EAM (force field) run on TiAlCo2 (P4/mmm, tetragonal) finished: frequency of the highest optical mode at Γ in the computed cell = 337.9 cm⁻¹, energy relative to the composition-weighted average of TiCo and AlCo in their Pm-3m forms = 9.306 meV per atom
MACE-MPA-0 (machine-learned potential) run on KNaC2N2 (Pmc21, orthorhombic) (remark: doubtful: it relaxed to a cell whose proportions differ from the given one's by over 8%) finished: frequency of the highest optical mode at Γ in the computed cell = 2155 cm⁻¹
HSE06 run on Mg3Zn2S3Se2 (Cm) finished: frequency of the highest optical mode at Γ in the computed cell = 362.4 cm⁻¹, energy relative to the composition-weighted average of Zn5S3Se2 and Mg5S3Se2 in their Cm forms = 17.37 meV per atom
r2SCAN run on wurtzite MgO (P63mc) finished: frequency of the highest optical mode at Γ in the computed cell = 570.6 cm⁻¹
MACE-MPA-0 (machine-learned potential) run on Cs2Ag2SiC3 (Pmm2) finished: frequency of the highest optical mode at Γ in the computed cell = 1936 cm⁻¹
MACE-MPA-0 (machine-learned potential) run on Ta3WV4Ge4 (I4mm, tetragonal) finished: frequency of the highest optical mode at Γ in the computed cell = 280.7 cm⁻¹
PET-OMAD-S (machine-learned potential) run on PbSn2Te2Se (C2, monoclinic) finished: frequency of the highest optical mode at Γ in the computed cell = 123.1 cm⁻¹, energy relative to the composition-weighted average of PbSn2Te3 and PbSn2Se3 in their Immm forms = 9.889 meV per atom
r2SCAN+D4 run on MgCdS2 (P-4m2) finished: frequency of the highest optical mode at Γ in the computed cell = 346.5 cm⁻¹, energy relative to the composition-weighted average of MgS and CdS in their F-43m forms = 0.646 meV per atom
r2SCAN run on FrRbAg2Se2 (C2/m) finished: frequency of the highest optical mode at Γ in the computed cell = 167.4 cm⁻¹
HSE06+D3 run on Al3GaSe2S2 (Pm, monoclinic) finished: frequency of the highest optical mode at Γ in the computed cell = 481.6 cm⁻¹, energy relative to the composition-weighted average of Ga2SeS and Al2SeS in their P2/m forms = -8.433 meV per atom
PET-OMAD-S (machine-learned potential) run on cesium tin bromide (R-3c, rhombohedral) finished: frequency of the highest optical mode at Γ in the computed cell = 152.9 cm⁻¹
PET-OMat-S (machine-learned potential) run on RuTiAl (I4mm, tetragonal) finished: frequency of the highest optical mode at Γ in the computed cell = 366.9 cm⁻¹, energy relative to the composition-weighted average of RuAl2 and RuTi2 in their I4/mmm forms = -12.75 meV per atom
HSE06 run on NiPbO3 (R-3, rhombohedral) (remark: doubtful: it relaxed to a cell whose proportions differ from the given one's by over 8%) finished: frequency of the highest optical mode at Γ in the computed cell = 717.9 cm⁻¹
PBEsol run on Ba2SeSI2 (C2) finished: frequency of the highest optical mode at Γ in the computed cell = 384.0 cm⁻¹, energy relative to the composition-weighted average of BaSI and BaSeI in their C2/m forms = 9.258 meV per atom
PBEsol run on La4Lu3ScO12 (P-1) finished: frequency of the highest optical mode at Γ in the computed cell = 638.0 cm⁻¹, energy relative to the composition-weighted average of LaLuO3 and LaScO3 in their Pnma forms = 5.703 meV per atom
PBEsol run on ordered K0.5Li0.5I (Cmcm, orthorhombic) finished: frequency of the highest optical mode at Γ in the computed cell = 325.7 cm⁻¹